Computed values

Formula  Symmetry  Case  Theory  Result
TiMoC2  R-3m  (10-10) surface, 5.3 Å film  DFT (PBE)  mean distance to the closest neighbouring atom 1.990 Å; geometric slab thickness excluding atomic radii 4.330 Å; shortest nearest-neighbor distance 1.918 Å
HfSiC2  R3m  (11-20) surface, 6.6 Å film  DFT (PBE)  electron affinity 2.99 eV